Calculated properties

HSE06 run on Sn₂Ni₂Sr₂N(010) surface (space group C2/m), thickness t = 10.4 Å (remark: doubtful: it includes the strain energy of another functional's geometry) finished: surface energy = 0.96 J m-2
HSE06 run on Mg8Ga (space group I4/mmm), (001) surface, 6.6 Å film (remark: doubtful: it includes the strain energy of another functional's geometry) finished: surface energy = 0.77 J m-2
r2SCAN+rVV10 run on Al₅CuPtCo(110) surface (space group P4mm), thickness t = 6.0 Å (remark: doubtful: it includes the strain energy of another functional's geometry) finished: surface energy = 1.69 J m-2
r²SCAN run on Zn2CdS3 (space group Cmc21), (110) surface, 11.7 Å film finished: surface energy = 0.47 J m-2
r2SCAN+SOC run on YZrBi (space group I4/mmm), (100) surface, 8.5 Å film (remark: doubtful: it includes the strain energy of another functional's geometry) finished: surface energy = 1.28 J m-2
r²SCAN run on InHf₂B₂(110) surface (space group Cmmm), thickness t = 6.1 Å finished: surface energy = 2.30 J m-2
HSE06 run on CoPt3 (space group R-3m), (11-20) surface, 4.1 Å film (remark: doubtful: it includes the strain energy of another functional's geometry) finished: surface energy = 2.01 J m-2
PBEsol run on Mg2PdAl (space group P63/mmc), (0001) surface, 12.9 Å film finished: surface energy = 0.88 J m-2
r2SCAN-L run on Ga₂PtIrBa(100) surface (space group P4/nmm), thickness t = 8.7 Å (remark: doubtful: it includes the strain energy of another functional's geometry) finished: surface energy = 0.94 J m-2
PBEsol run on Cr₂CoTe₄(110) surface (space group C2/m), thickness t = 11.2 Å finished: surface energy = 0.67 J m-2
mBEEF run on YNiIn2 (space group Cmcm), (001) surface, 14.5 Å film (remark: doubtful: it includes the strain energy of another functional's geometry) finished: surface energy = 1.35 J m-2
r²SCAN run on Ru₆ZrSc₅(001) surface (space group Immm), thickness t = 13.5 Å finished: surface energy = 2.00 J m-2
MS-PBEl run on Mg2Pd (space group I4/mcm), (101) surface, 4.2 Å film (remark: doubtful: it includes the strain energy of another functional's geometry) finished: surface energy = 1.03 J m-2
PET-OMAD-S (machine-learned potential) run on CdMg₂Se₂Te(100) surface (space group Cmc2₁), thickness t = 13.0 Å finished: surface energy = 0.42 J m-2
optB88-vdW run on Rh2Zn4GeSi (space group P-6m2), (11-20) surface, 8.1 Å film (remark: doubtful: it includes the strain energy of another functional's geometry) finished: surface energy = 1.13 J m-2
HSE06 run on Cu₅ScY₄(110) surface (space group P4/mmm), thickness t = 9.6 Å (remark: doubtful: it includes the strain energy of another functional's geometry) finished: surface energy = 1.16 J m-2
SevenNet-l3i5 (machine-learned potential) run on In₅P₂Sb₃(010) surface (space group Immm), thickness t = 5.8 Å finished: surface energy = 0.19 J m-2
HSE06 run on Cu₅Co₂(100) surface (space group C2/m), thickness t = 8.2 Å (remark: doubtful: it includes the strain energy of another functional's geometry) finished: surface energy = 1.41 J m-2
LDA run on In₂Ag₃Ca₂(100) surface (space group C2/m), thickness t = 5.1 Å (remark: doubtful: it includes the strain energy of another functional's geometry) finished: surface energy = 0.91 J m-2
PET-OMat-S (machine-learned potential) run on Sn₂NiAuPd(11-20) surface (space group P3m1), thickness t = 4.4 Å finished: surface energy = 0.68 J m-2
r²SCAN run on Ba5AgZn4 (space group P4/mmm), (101) surface, 11.8 Å film finished: surface energy = 0.59 J m-2
r²SCAN run on Al₃Cu₂Co(11-20) surface (space group P3m1), thickness t = 5.4 Å finished: surface energy = 1.47 J m-2
LDA run on Au₃Pd₃Sc(0001) surface (space group R-3), thickness t = 9.3 Å (remark: doubtful: it includes the strain energy of another functional's geometry) finished: surface energy = 1.62 J m-2
r²SCAN run on LiNbO3-type ULiO₃(11-20) surface, thickness t = 5.4 Å (remark: doubtful: it includes the strain energy of another functional's geometry) finished: surface energy = 1.12 J m-2